Computed values

At the r2SCAN ΔSCF level, a Zn atom (neighbours O at 1.99, 2.00 and 2.03 Å; H at 1.73 Å; nearest metal Zn at 2.73 Å; 1.73 Å from the defect) at an O vacancy holding one H (charge +1; as H on metal; the missing O was bonded to 1 In, 1 Ga and 1 Zn; nearest metals In at 2.1 Å, Zn at 2.4 Å, Ga at 3.3 Å, In at 3.5 Å and Zn at 3.7 Å) in amorphous InGaZnO4 of low density (5.24 g/cm³) (remark: not checked against measurements; a learned potential made the glass; includes a lasting rearrangement of the glass; without the cell's charged background, about 0.2 eV higher per unit of positive charge) shows a Zn 2p chemical shift in binding energy, referenced to the average of all Zn sites in the defect-free film of 0.28 eV.